DFT results

Compound & Space group & System & Functional & Remark & ΔH$_{f}$ [eV per atom] \\
\hline
KNaPo & P4/nmm & - & DFT (PBEsol) & - & -0.8 \\
gallium vanadate (GaVO$_{4}$) & I4$_{1}$/amd & - & HSE06 hybrid DFT & - & -2.1 \\
TiZrVS$_{6}$ & P3m1 & - & DFT (PBEsol) & doubtful: it includes the strain energy of another functional's geometry & -1.3 \\
GdAgS$_{2}$ & R-3m & - & HSE06 hybrid DFT & - & -1.4 \\
Au$_{8}$Zn$_{2}$Ga & C2/m & - & HSE06 hybrid DFT & - & -0.1 \\
Zr4NiPdP2 & Pm & - & r2SCAN meta-GGA & - & -1.1 \\
PbCdSe$_{2}$ & P4/mmm & - & r2SCAN meta-GGA & - & -0.6 \\
Fe$_{3}$AlGe$_{2}$ & P6/mmm & - & rMS-RPBEl & doubtful: it includes the strain energy of another functional's geometry & -0.2 \\
CH$_{4}$As$_{2}$Te & P2$_{1}$/c & - & r2SCAN-L & doubtful: it includes the strain energy of another functional's geometry & 0.5 \\
C$_{7}$H$_{7}$NO$_{2}$S$_{4}$ & P2$_{1}$/c & - & r2SCAN+rVV10 & doubtful: it includes the strain energy of another functional's geometry & -0.2 \\
Au$_{6}$NiBi & P4/mmm & - & AM05 & doubtful: it includes the strain energy of another functional's geometry & 0.1 \\
Hf$_{5}$ZrMnMg$_{5}$ & Imm2 & - & DFT (PBEsol) & - & 0.1 \\
RuIn3 & P42/mnm & - & N12 & doubtful: it includes the strain energy of another functional's geometry & -0.1 \\
BiAsOS$_{2}$ & P4/nmm & - & PBEsol+D3 & doubtful: it includes the strain energy of another functional's geometry & -0.6 \\
HfNi5 & Cmmm & - & PET-OMat-S (machine-learned potential) & - & -0.3 \\
SnCo$_{2}$SeS$_{2}$ & C2/m & - & r2SCAN-L & doubtful: it includes the strain energy of another functional's geometry & -0.4 \\
Ir2Pb & Pnma & - & N12 & - & 0.5 \\
Ba2Sr2SnS5 & P1 & P1 order with 56% unlike pairs & PET-OMat-S (machine-learned potential) & - & -1.8 \\
RbAgHgS2 & I-4m2 & - & DFT (PBEsol) & - & -0.5 \\
Nb$_{2}$CSe$_{2}$ & R-3m & - & MACE-MPA-0 (machine-learned potential) & doubtful: it includes the strain energy of another functional's geometry & -0.8 \\
In4Al3P4Bi3 & R3m & - & DFT (PBEsol) & - & -0.1 \\
Y$_{2}$NiZnO$_{6}$ & R-3 & - & LAK & doubtful: it includes the strain energy of another functional's geometry & -2.6 \\
In$_{4}$Al$_{2}$P$_{3}$As$_{3}$ & P3m1 & - & DFT (PBEsol) & - & -0.3 \\
BiSb3Te6 & C2/c & - & HSE06 hybrid DFT & doubtful: it includes the strain energy of another functional's geometry & 0.0 \\